When Y5AsSe4 [Immm] is calculated with AM05, the DOS near EF (about ±0.2 eV) is 0.457 states/eV per atom.